In3GaN4 [P3m1, No. 156], neutral N vacancy defect (Vac_N) (site 2 of 4), supercell size: 32 atoms, reference: pure elements / PBEsol / formation energy 1.48 eV